compound; space group; system; theory; result
cubic perovskite CsF3Mg; -; -; GW (G₀W₀@PBEsol); calculated band gap 10.59 eV
rhombohedral KSe2Y; R-3m, #166; constrained to the KYS2 lattice; LDA; mean electron effective mass 0.39 m_e